DFT results

With PBE0-D3(BJ), we obtain for the gas-phase reaction Ru(CO)4(PF3) → Ru(CO)3(PF3) + CO a Ru-C distance to the leaving ligand in the reactant of 1.941 Å, a total Wiberg-Mayer bond order to the leaving ligand of 0.77, a relaxed force constant of the bond that breaks of 243 N/m, a Bader charge on the leaving ligand in the reactant of -0.17 e and an electronic dissociation energy to unrelaxed fragments of 194 kJ/mol.